Simulation summary

Formula & Space group & Method & Mean interatomic distance between vanadium and its 6 nearest neighbouring atoms [angstrom] \\
\hline
W$_2$NbVO$_8$ & No. 35 & PBE & 2.008 \\
NbV$_3$O$_8$ & No. 10 & PBE & 1.973 \\